Simulation summary

We ran LDA on orthorhombic Sb2SeSI2 in Pmc21 (remark: doubtful: it includes the strain energy of another functional's geometry) and found that its mixing energy relative to SbSeI and SbSI in the Pnma structure is 4.436 meV atom⁻¹.
When monoclinic Sb4Se3SI4 in Pm is calculated with PBE+D3(BJ), the mixing energy relative to SbSeI and SbSI in the Pnma structure is 1.842 meV atom⁻¹.